Calculated properties

LuMnAl (P4_122, no. 91)
functional: DFT (r2SCAN)
mass density: 7.60 g cm⁻³
E_hull (compound itself excluded from the hull): -17 meV atom⁻¹
cohesive energy per atom: 4.11 eV per atom
D(EF): 0.88 per eV per atom

CsAuSb (Cmce, no. 64)
functional: DFT (r2SCAN)
mass density: 6.38 g cm⁻³
E_hull (compound itself excluded from the hull): -34 meV atom⁻¹
cohesive energy per atom: 2.78 eV per atom

LiTlO2 (I-42d, no. 122)
functional: DFT (r2SCAN)
mass density: 7.39 g cm⁻³
cohesive energy per atom: 3.57 eV per atom

CrO(OH) (Pmn21)
functional: DFT (PBEsol)
mass density: 4.68 g cm⁻³
measured: CrO(OH) (bracewellite, Pnma): density = 4.47 g/cm³ (single crystal)

ZnTe (P6_3/mmc, no. 194)
functional: DFT (PBE)
mass density: 6.62 g cm⁻³
E_hull (compound itself excluded from the hull): 315 meV atom⁻¹
cohesive energy per atom: 1.92 eV per atom
D(EF): 0.32 per eV per atom
measured: ZnTe (F-43m): cohesive energy = 2.25 eV per atom (298 K); ZnTe (zincblende, F-43m): density = 5.6 g/cm³ (300 K)

Bi2Mn2Se5 (P-3m1, no. 164)
functional: DFT (r2SCAN)
mass density: 6.01 g cm⁻³
E_hull (compound itself excluded from the hull): 20 meV atom⁻¹
cohesive energy per atom: 3.27 eV per atom

Mn5Rh4Te5 (I-4, no. 82)
functional: DFT (r2SCAN)
mass density: 7.80 g cm⁻³
cohesive energy per atom: 3.96 eV per atom
D(EF): 0.33 per eV per atom

Ca2IrN2 (I4/mmm, no. 139)
functional: DFT (r2SCAN)
mass density: 6.21 g cm⁻³
D(EF): 0.44 per eV per atom

rutile GeO2 (P4_2/mnm, no. 136), treated as non-magnetic
functional: DFT (r2SCAN)
mass density: 6.22 g cm⁻³
cohesive energy per atom: 5.00 eV per atom
measured: GeO2 (rutile, P42/mnm): cohesive energy = 340.9 kcal/mol; GeO2 (tetragonal, P42/mnm): density = 6.3 g/cm³

OsGa2Al (P4_2/mnm, no. 136)
functional: DFT (PBE)
mass density: 8.14 g cm⁻³
E_hull (compound itself excluded from the hull): 65 meV atom⁻¹
cohesive energy per atom: 4.54 eV per atom

BeCN2 (Cmc2_1, no. 36)
functional: DFT (r2SCAN)
mass density: 2.70 g cm⁻³
E_hull (compound itself excluded from the hull): -82 meV atom⁻¹
cohesive energy per atom: 5.84 eV per atom

CrBO3 (R-3c, no. 167)
functional: DFT (PBE)
mass density: 4.16 g cm⁻³
E_hull (compound itself excluded from the hull): 8 meV atom⁻¹
cohesive energy per atom: 6.11 eV per atom

Sc5Ta4N7 (R-3m), no spin
functional: DFT (r2SCAN)
mass density: 9.03 g cm⁻³
cohesive energy per atom: 7.06 eV per atom
D(EF): 0.191 per eV per atom

ScAuGe (P-62m, no. 189)
functional: DFT (r2SCAN)
mass density: 9.55 g cm⁻³
E_hull (compound itself excluded from the hull): 17 meV atom⁻¹
cohesive energy per atom: 4.55 eV per atom
D(EF): 0.17 per eV per atom

CaMgNiH4 (P213)
functional: DFT (r2SCAN)
mass density: 2.81 g cm⁻³
E_hull (compound itself excluded from the hull): -26 meV atom⁻¹
cohesive energy per atom: 3.02 eV per atom

Cs3Au3As2 (R-3m, no. 166)
functional: DFT (r2SCAN)
mass density: 6.99 g cm⁻³
E_hull (compound itself excluded from the hull): -57 meV atom⁻¹
cohesive energy per atom: 2.87 eV per atom

ThNi9Si4 (I4/mcm, no. 140)
functional: DFT (r2SCAN)
mass density: 8.47 g cm⁻³
E_hull (compound itself excluded from the hull): -16 meV atom⁻¹
cohesive energy per atom: 5.35 eV per atom
D(EF): 0.60 per eV per atom

Cs2CoS3 (C2/m, no. 12)
functional: DFT (r2SCAN)
mass density: 3.52 g cm⁻³
E_hull (compound itself excluded from the hull): 55 meV atom⁻¹
cohesive energy per atom: 3.39 eV per atom

SnCl2 (Pm, no. 6)
functional: r2SCAN+rVV10
mass density: 4.04 g cm⁻³
cohesive energy per atom: 3.23 eV per atom
measured: SnCl2 (Pnma): cohesive energy = 870.6 kJ/mol, or 3.008 eV per atom (standard enthalpy of atomisation at 298 K); SnCl2 (orthorhombic, Pnma): density = 3.95 g/cm³ (298 K)

BaCoO3 (R-3m)
functional: DFT (r2SCAN)
mass density: 6.47 g cm⁻³
E_hull (compound itself excluded from the hull): 61 meV atom⁻¹
cohesive energy per atom: 5.05 eV per atom
D(EF): 0.51 per eV per atom
measured: BaCoO3 (BaNiO3 type, P63/mmc): density = 6.1 g/cm³

TiTcO4 (P2/c, no. 13)
functional: r2SCAN+U
mass density: 5.47 g cm⁻³
E_hull (compound itself excluded from the hull): 31 meV atom⁻¹

lambda-MnO2
functional: DFT (r2SCAN)
mass density: 4.49 g cm⁻³
E_hull (compound itself excluded from the hull): 84 meV atom⁻¹
cohesive energy per atom: 4.89 eV per atom
measured: MnO2 (phase not stated): cohesive energy = 4.5 eV per atom; MnO2 (tetragonal, P42/mnm): density = 5.08 g/cm³ (298 K)

NaLi2P (Fm-3m, no. 225)
functional: DFT (r2SCAN)
mass density: 1.87 g cm⁻³
E_hull (compound itself excluded from the hull): 27 meV atom⁻¹
cohesive energy per atom: 2.57 eV per atom

Cs2MnTe3O12 (R-3m, no. 166)
functional: DFT (r2SCAN)
mass density: 5.81 g cm⁻³
E_hull (compound itself excluded from the hull): -68 meV atom⁻¹
cohesive energy per atom: 4.00 eV per atom